DFT results

Compound  Space group  Case  Functional  Result
ScRh2Pt  P4/mmm  -  PBEsol+DMFT  long-time d-shell moment in the paramagnet (maximum over sites) 0.091 μB; maximum short-time (τ = 0) d-shell moment 1.232 μB
RuPt  P4/nmm  neutral Ru monovacancy, 36 atoms per supercell  HSE12  DOS near E_F (about ±0.4 eV) 0.657 states/eV per atom
LaRu2Si2N(100)  I4/mmm  8.1 Å slab  r2SCAN+SOC  workfunction 4.27 eV
Na3POS3  Cmc2_1  -  evGW@r2SCAN  calculated largest energy gap near the Fermi level 5.856 eV; calculated energy gap between occupied and unoccupied states 5.856 eV